When rock-salt mercury telluride (0.5 GPa) is calculated with MS2, the density of states within about 0.2 eV of the Fermi level is 0.524 states/eV per atom, the mean Fermi velocity is 8.815 10⁵ m/s and the enthalpy relative to the P3221 structure is 33.24 meV/atom.
We ran WC+SOC on the thorium technetium silicide ThTc2Si2 (I4/mmm, no. 139) and found that its density of states within about 0.2 eV of the Fermi level is 0.901 states/eV per atom.
When the hafnium chromium carbide Hf3Cr3C4 (P3m1, no. 156) is calculated with DFT (PBEsol), the density of states within about 0.2 eV of the Fermi level is 0.447 states/eV per atom, the spin polarisation near the Fermi level is -3.63 % and the largest spin moment on one atom is 1.997 μB.
We ran DFT (PBE) on the tin germanide SnGe5 (Imm2, no. 44) (biaxial ε∥ = +2.4%, (100) plane) and found that its density of states within about 0.2 eV of the Fermi level is 0.056 states/eV per atom.
When the titanium ruthenium oxide TiRuO4 (Cmmm, no. 65) is calculated with RPBE, the density of states within about 0.2 eV of the Fermi level is 0.539 states/eV per atom, the spin polarisation near the Fermi level is -40.78 % and the largest spin moment on one atom is 1.075 μB.
When the Ba-Ca-Ga-Bi compound BaCaGa2Bi2 (P2/m, no. 10) (+1.2% uniaxial strain parallel to [100]) is calculated with DFT (PBE), the density of states within about 0.2 eV of the Fermi level is 0.356 states/eV per atom.
When the calcium hafnium tin carbide Ca3Hf3Sn2C2 (P-4m2, no. 115) is calculated with DFT (r2SCAN), the density of states within about 0.2 eV of the Fermi level is 0.504 states/eV per atom.
We ran DFT (PBE) on Hf3Zr2N5 (R-3m) (-0.5% biaxial strain in the (0001) plane) and found that its density of states within about 0.2 eV of the Fermi level is 0.334 states/eV per atom, its energy relative to the unstrained cell is 0.868 meV/atom and its mean in-plane stress, positive in tension is -2.278 GPa.